A (101) slab of Be₂SnSiAs₄ (space group I4̄, no. 82) was studied in r²SCAN (remark: may be polar), where its specific surface energy equals 1.02 J/m^2.

A (100) slab of Sn₂GeO₆ (space group P4₂/mnm, no. 136) was studied in r²SCAN, where its specific surface energy equals 1.31 J/m^2.